{"formula": "Y2Sc2ZrP3", "sg": "I4mm", "xc": "r²SCAN+rVV10", "density [g/cm³]": 4.60, "energy above competing phases [meV/atom]": 42, "cohesive energy [eV/atom]": 5.58, "states at Fermi level [per eV per atom]": 0.49}
{"formula": "tetragonal Nb3Si", "xc": "r²SCAN", "density [g/cm³]": 7.49, "energy above competing phases [meV/atom]": 11, "cohesive energy [eV/atom]": 6.47, "states at Fermi level [per eV per atom]": 0.60, "experimental value": "density 7.52 g/cm³ (Ti3P type, from lattice parameters)"}
{"formula": "RuIrO5", "sg": "P42/mnm", "xc": "r²SCAN+rVV10", "density [g/cm³]": 7.99, "energy above competing phases [meV/atom]": 64, "cohesive energy [eV/atom]": 4.99, "states at Fermi level [per eV per atom]": 0.45}
{"formula": "P2O2Te", "sg": "P1", "xc": "r²SCAN+rVV10", "density [g/cm³]": 3.85, "energy above competing phases [meV/atom]": 67, "cohesive energy [eV/atom]": 4.20, "states at Fermi level [per eV per atom]": 0.05}
{"formula": "Ta3Ni2Ga", "sg": "C2/m", "xc": "r²SCAN", "density [g/cm³]": 13.91, "energy above competing phases [meV/atom]": 15, "states at Fermi level [per eV per atom]": 0.74}
{"formula": "BiPtGaSe4", "sg": "C2/m", "case": "nonmagnetic calculation", "xc": "r²SCAN+rVV10", "density [g/cm³]": 7.64, "cohesive energy [eV/atom]": 3.69}
{"formula": "CaTi2Te5", "sg": "Cm", "xc": "r²SCAN", "density [g/cm³]": 5.43, "energy above competing phases [meV/atom]": 42, "cohesive energy [eV/atom]": 3.91, "states at Fermi level [per eV per atom]": 0.25}
{"formula": "LaGa3O3", "sg": "P-3", "xc": "r²SCAN", "density [g/cm³]": 5.63, "energy above competing phases [meV/atom]": 242, "cohesive energy [eV/atom]": 4.87, "states at Fermi level [per eV per atom]": 0.08}
{"formula": "Ta5CN4", "sg": "P-6m2", "xc": "r²SCAN", "density [g/cm³]": 14.82, "energy above competing phases [meV/atom]": 88, "cohesive energy [eV/atom]": 7.79, "states at Fermi level [per eV per atom]": 0.23}
{"formula": "monoclinic WO2", "sg": "P21/c", "xc": "r²SCAN", "density [g/cm³]": 10.77, "cohesive energy [eV/atom]": 6.64, "states at Fermi level [per eV per atom]": 0.129, "experimental value": "density 11 g/cm³, cohesive energy 6.71 eV per atom (heats of formation)"}
{"formula": "Ti2CuAl3", "sg": "P63/mmc", "xc": "r²SCAN", "density [g/cm³]": 4.41, "cohesive energy [eV/atom]": 4.45, "states at Fermi level [per eV per atom]": 0.448}
{"formula": "Ca3ScAlSb4", "sg": "P1", "xc": "r²SCAN", "density [g/cm³]": 4.26, "energy above competing phases [meV/atom]": 58, "cohesive energy [eV/atom]": 3.66}
{"formula": "LiCrHB2O6", "sg": "C2/c", "xc": "r²SCAN+U", "density [g/cm³]": 3.65, "energy above competing phases [meV/atom]": 126}
{"formula": "Ba6Si", "sg": "P-62m", "xc": "r²SCAN", "density [g/cm³]": 3.75, "cohesive energy [eV/atom]": 2.50, "states at Fermi level [per eV per atom]": 0.37}
{"formula": "cupric oxide", "sg": "C2/c", "xc": "r²SCAN+U", "density [g/cm³]": 6.65, "experimental value": "CuO (tenorite, C2/c): density 6.5 g/cm³ (mineral specific gravity)"}
{"formula": "Al2Sn3N4", "sg": "P3m1", "xc": "r²SCAN+rVV10", "density [g/cm³]": 5.07, "energy above competing phases [meV/atom]": 59, "cohesive energy [eV/atom]": 4.82, "states at Fermi level [per eV per atom]": 0.17}
{"formula": "Sc4CS3", "sg": "P2/c", "xc": "r²SCAN", "density [g/cm³]": 3.60, "energy above competing phases [meV/atom]": 0, "states at Fermi level [per eV per atom]": 0.34}
{"formula": "PtMoO5", "sg": "P21/c", "xc": "r²SCAN+rVV10", "density [g/cm³]": 7.79, "energy above competing phases [meV/atom]": 41, "cohesive energy [eV/atom]": 5.21}
{"formula": "Mg6CoFe17O31N", "sg": "P1", "xc": "r²SCAN", "density [g/cm³]": 4.64, "energy above competing phases [meV/atom]": 63, "cohesive energy [eV/atom]": 5.19}
{"formula": "InSn3Sb", "sg": "Imma", "xc": "r²SCAN+rVV10", "density [g/cm³]": 7.24, "energy above competing phases [meV/atom]": 117, "cohesive energy [eV/atom]": 3.13, "states at Fermi level [per eV per atom]": 0.45}
{"formula": "Pd2Ir2S5", "sg": "R-3m", "xc": "r²SCAN+rVV10", "density [g/cm³]": 8.58, "energy above competing phases [meV/atom]": 200, "cohesive energy [eV/atom]": 4.68, "states at Fermi level [per eV per atom]": 0.43}
{"formula": "Al2SnO5", "sg": "C2/c", "xc": "r²SCAN+rVV10", "density [g/cm³]": 5.39, "energy above competing phases [meV/atom]": 31, "cohesive energy [eV/atom]": 5.96}
{"formula": "NbMoSn4", "sg": "P6222", "case": "no spin", "xc": "r²SCAN", "density [g/cm³]": 8.49, "cohesive energy [eV/atom]": 4.18, "states at Fermi level [per eV per atom]": 0.674}
{"formula": "RhRu2O6", "sg": "Cmmm", "xc": "r²SCAN", "density [g/cm³]": 7.09, "energy above competing phases [meV/atom]": -2, "cohesive energy [eV/atom]": 5.03, "states at Fermi level [per eV per atom]": 0.42}
{"formula": "Cd33Br64", "sg": "R-3", "xc": "r²SCAN+rVV10", "density [g/cm³]": 5.61, "energy above competing phases [meV/atom]": 99, "cohesive energy [eV/atom]": 2.37}
{"formula": "CaFe10O16", "sg": "C2221", "xc": "r²SCAN+U", "density [g/cm³]": 4.68, "energy above competing phases [meV/atom]": 38}
{"formula": "Fe9(OH)27·5H2O", "sg": "P1", "xc": "r²SCAN+U+rVV10", "density [g/cm³]": 2.69, "energy above competing phases [meV/atom]": 58}
{"formula": "Na2Ru2Ge2B", "sg": "I4/mmm", "xc": "r²SCAN", "density [g/cm³]": 5.39, "energy above competing phases [meV/atom]": 47, "cohesive energy [eV/atom]": 4.29, "states at Fermi level [per eV per atom]": 0.32}
{"formula": "Ba2SrGe2", "sg": "P21/c", "xc": "r²SCAN", "density [g/cm³]": 4.72, "energy above competing phases [meV/atom]": 41, "cohesive energy [eV/atom]": 3.37, "states at Fermi level [per eV per atom]": 0.43}
{"formula": "Ag4ZnS3", "sg": "P-1", "xc": "r²SCAN+rVV10", "density [g/cm³]": 6.26, "energy above competing phases [meV/atom]": 47, "cohesive energy [eV/atom]": 3.23}
{"formula": "Sr2MgMn2P2O2", "sg": "I4/mmm", "xc": "r²SCAN", "density [g/cm³]": 4.43, "energy above competing phases [meV/atom]": -5, "cohesive energy [eV/atom]": 4.57}
{"formula": "GeIr2O6", "sg": "Pnma", "case": "nonmagnetic calculation", "xc": "r²SCAN", "density [g/cm³]": 9.74, "cohesive energy [eV/atom]": 5.01, "states at Fermi level [per eV per atom]": 0.246}